Computed values

## TaNi₂ (#227)
DFT (r2SCAN) results
remark: without LO-TO splitting
highest zone-center phonon frequency: 402 cm⁻¹

## AlGa₃Te₄ (#221)
HISS results
computed band gap: 0.00 eV

## ZnAlAsTe (R3m)
DFT (r2SCAN) results
remark: without LO-TO splitting
highest zone-center phonon frequency: 336 cm⁻¹

## BaHOBr (P63mc)
DFT (r2SCAN) results
lowest optical phonon at the zone centre (negative if imaginary): 23.81 cm⁻¹
mean electronic relative permittivity: 2.843
long-wavelength refractive index (mean over directions): 1.686
birefringence (extraordinary less ordinary index): 0.002

## LuSbSe (#139)
WC results
computed band gap: 0.00 eV

## Ge2S2SeTe (P3m1), on the lattice of Sn2S2SeTe
rVV10 results
computed band gap: 0.00 eV

## Ag2Ni3As (R-3m)
DFT (LDA) results
density of states within about 0.2 eV of the Fermi level: 0.670 states/eV per atom

## Sr7MgSi4 (P-43m)
Hartree-Fock results
remark: doubtful: it includes the strain energy of another functional's geometry
energy of mixing from Mg2Si and Sr2Si in the Fm-3m structure: 69.59 meV/atom